Calculated properties

## 2-QL In2Te3 film (α-In2Se3 prototype) with AcBbA–BcCaB stacking and a tetrahedral–tetrahedral interface, sites lettered from the bottom, anions in capitals
rev-vdW-DF2 results
remark: not checked against measurements; a layer's own planes slip at some shifts, so it may keep its form only by symmetry
E_VBM − E_vac (top side): -5.631 eV
CB edge position vs. top vacuum level: -5.288 eV

## α-quartz SiO2, C_O–Li_i center, in its lowest form at each charge
DD-r²SCAN results
remark: not checked against measurements
lowest principal value of the defect elastic dipole, q = -1, Fermi energy at the valence-band maximum (expansion positive): -1.8 eV
P2 (principal elastic dipole components ordered P1 ≤ P2 ≤ P3, positive = expansive), q = -1, EF = E_VBM: 4.7 eV
largest eigenvalue of the defect force-dipole tensor at charge -1, with the Fermi level at the valence band edge (positive when the defect expands the lattice): 6.5 eV

## Ti (P63/mmc, #194), freestanding nanowire (growth direction [2-1-10], diameter 1.16 nm), 18 atoms per repeat, 300 K, current along the wire
RPBE on rescaled r²SCAN geometries results
remark: not checked against measurements; partly reconstructed from the ideal cut; a lower magnetic state may have been missed
ballistic conductance Gb: 9.19 G₀
ballistic conductance per unit area: 0.657 ×10¹⁵ S/m²
bulk-normalized ballistic conductance per area: 1.06
electrical conductivity normalized to the bulk value for the same constant relaxation time: 0.672
majority-spin fraction of the ballistic conductance: 49 %

## amorphous ternary oxide containing indium and zinc in a mole ratio of 1 to 1, O atom (bonded to 4 Zn; 2.55 Å from the defect) at an O vacancy with one H 2.2 Å away (charge -1; as H on metal; the missing O was bonded to 2 In and 1 Zn; the metals nearest to the vacant site are Zn at 1.7 Å, In at 1.7 Å, In at 1.9 Å, Zn at 3.1 Å and Zn at 3.5 Å)
HSE06 on r²SCAN geometries results
remark: such values missed their lab check; a learned potential made the glass; it may ionize in a larger cell; metals trap two of the electrons, and in HSE06 such forms are almost never as stable as charge +1
¹⁷O quadrupolar coupling constant C_Q: -1.18 MHz

## ZnO, Al_Zn–Cu_Zn center, charge +1, spin 1/2, about Cs symmetry, nucleus: Zn with 4 O at 1.96 to 1.97 Å, 3.28 Å from the atom with the most spin, mean of 2 alike
HSE06 results
remark: the isotropic part lacks core polarization
isotropic part of the zinc-67 hyperfine coupling: -1.25 MHz
⁶⁷Zn dipolar hyperfine coupling T (A∥ = a_iso + 2T): 0.18 MHz

## CH3OH(ads) → CH3O(ads) + H(ads) on Mo(321) at a CH2CHCH2 precoverage of 2.7 nm⁻², 1.11 nm² cell
harmonic transition-state theory on r²SCAN+rVV10//rev-vdW-DF2 results
remark: the same calculation in rev-vdW-DF2 missed its lab check on clean surfaces' barriers; the layer rearranges into a higher form than its reference, and a lower one may exist
lg(k_rev/s⁻¹) at 300 °C, site-normalised, unit coverages: -4.7

## hydroxylated m-HfO2(-111) with terminal and bridging OH coverages of 2.3 and 2.3 nm⁻², surface O atom (bonded to 3 Hf, and to W of the adsorbate; 1.3 Å below the adsorbate-free surface's top heavy atom) beside the adsorbed product of the step O-H* + W(NtBu)2(NMe2)2 → O-W(NtBu)2(NMe2)* + HNMe2, coverage 0.76 per nm²
HSE06 ΔSCF on r²SCAN+rVV10 geometries results
remark: its lab check passed, but had no case like this; the product may have lower forms
O 1s binding energy (referenced to the vacuum level of the adsorbate-free surface, calibrated to one measured line): 535.17 eV
O 1s binding energy shift relative to the substrate peak: -0.03 eV

## aqueous oxidation of the Si-Si bond of SiH(OH)-SiH2 in the ring SiH(OH)(SiH2)3 (a cluster model of amorphous silicon) by H2O2, 3 further explicit waters, etchant at 1 mol/L, multistep oxidation
DLPNO-CCSD(T)/CBS//B3LYP-D4 plus ωB97M-V/SMD solvation results
remark: this method missed its lab check; in ωB97M-V/SMD it lies below a neighboring minimum, so is no barrier from that side
Gibbs free energy difference ΔG at 25 °C of transition state 1 (Si-O formation accompanied by H transfer) with respect to the sum of the isolated reactants: 67.0 kJ/mol

## interstitial H near the interface of SiO2 on relaxed Si0.25Ge0.75(001), 8.6 Å into the Si0.25Ge0.75 from interface 1, bonded to 1 Ge + 1 Si at charge +1, bonded to 1 Si at charge -1
HSE06 results
remark: one site in one model; this method missed its lab check
effective electron correlation energy, U_eff, of the defect in charge state 0: -0.49 eV

## amorphous Ga2O3 (a-Ga2O3), O vacancy holding one H (charge 0; as H on metal; the missing O was bonded to 3 Ga; nearest metals Ga at 1.5 Å, Ga at 1.7 Å, Ga at 2.7 Å, Ga at 2.8 Å and Ga at 3.4 Å)
HSE06 results
remark: not checked against measurements; a learned potential made the glass
excess energy over the mean of the next higher and next lower charge states (positive means never the ground state): 0.69 eV

## amorphous ternary oxide containing indium and gallium in a mole ratio of 2 to 1, In atom (with a share of the trapped electrons; neighbours O at 2.18, 2.24 and 2.31 Å; nearest metal Ga at 3.09 Å; 2.82 Å from the defect) at interstitial H (charge -1; as a hydroxyl; nearest metals Ga at 2.3 Å, In at 2.4 Å, In at 2.5 Å, In at 2.7 Å and In at 2.8 Å)
r2SCAN results
remark: not checked against measurements; a learned potential made the glass; it may ionize in a larger cell; metals trap two of the electrons, and in HSE06 such forms are almost never as stable as charge +1; without the cell's charged background, about 0.2 eV higher per unit of positive charge; with the core hole its sign may differ
initial-state In 1s binding energy relative to the average for indium in the defect-free film: 0.20 eV
change in the atom's initial-state In 1s binding energy on introducing the defect: -0.39 eV

## amorphous In-Ga-Zn oxide (In:Ga:Zn = 3:1:1), In atom (bonded to 4 O; to 5 O without the defect; 2.55 Å from the defect) at an O vacancy (charge 0; the missing O was bonded to 2 In and 2 Zn; nearest metals Zn at 1.6 Å, Zn at 1.8 Å, In at 1.8 Å, In at 2.5 Å and Zn at 3.7 Å)
r2SCAN results
remark: such values missed their lab check, which had only other elements; a learned potential made the glass
indium-115 quadrupolar coupling C_Q: 245 MHz
quadrupolar asymmetry parameter ηQ: 0.64

## diffusion of the interstitial H along the coincidence interface of NiAl(110) with O-terminated α-quartz SiO2(0001), matched at 15:8 surface cells, rotated by 30°, SiO2 strained by 2.9% and 0.8%
RPBE results
remark: the same calculation in r2SCAN missed its lab check; an idealized interface; some host atoms leave their sites in the lowest form
ΔEm ([1-10]): 1.16 eV
lowest-direction migration energy relative to bulk: 0.23 eV
migration barrier in the easiest direction minus the bulk's, plus the segregation energy: -1.13 eV

## Sr-doped polar orthorhombic Hf0.5Zr0.5O2 (Pca2₁) with Sr on 6.25% of cation sites and charge-compensating vacancies on 3.12% of O sites, (111) film at 0% biaxial strain, one quasi-random Hf15Zr15Sr2O62 cell, uniform polarization reversal with oxygen crossing the cation planes, through Pbcm
HSE06 on r²SCAN+rVV10 geometries results
remark: not checked against measurements
activation barrier for ferroelectric switching: 153.6 meV per formula unit

## silicon nitride wet-etch step in which H2O cleaves the Si-N bond of the model cluster Si(OH)3-NHSiH3 in aqueous solution, 2 further explicit waters, in pure water, associative path
ωB97M-V/SMD//B3LYP-D4 results
remark: this method missed its lab check; ωB97M-V's Si-N barriers are far below those from measured etch rates
largest free energy barrier at 25 °C measured from the reactants or any preceding minimum: 93.5 kJ/mol
log10 of the Eyring rate constant per bond (s⁻¹) in pure water at 25 °C: -3.6

## Ru(0001) with no preadsorbed species, gain peak (mostly the C-H stretch of CH bonded to two C and Ru; the higher in wavenumber of 2 such) in the infrared difference spectrum (after less before, reacting groups only, field normal to the surface, 20 cm-1 line width) of the step RuCp2 → Ru(C5H5)* + C5H5*, 1.0 nm² cell
r²SCAN+rVV10 results
remark: such values missed their lab check in r2SCAN+rVV10; the product may have lower forms
harmonic frequency ω: 3239 cm^-1